Computed values

PET-MAD-S 1.6 (machine-learned potential) run on LaY (space group R-3m, rhombohedral), at 4 GPa finished: enthalpy difference with respect to the P-6m2 structure = 19.19 meV atom⁻¹
WC run on CoPt (space group Pm-3m, cubic), at 4 GPa (remark: doubtful: it includes the strain energy of another functional's geometry) finished: enthalpy difference with respect to the P-6m2 structure = 128.7 meV atom⁻¹
MACE-MPA-0 (machine-learned potential) run on LiInO2 (space group P63/mmc, hexagonal), at 4 GPa finished: enthalpy difference with respect to the P-6m2 structure = 72.59 meV atom⁻¹
rSCAN run on B2 TiNi (space group Pm-3m), at 7.5 GPa (remark: doubtful: it includes the strain energy of another functional's geometry) finished: enthalpy difference with respect to the P-6m2 structure = -304.0 meV atom⁻¹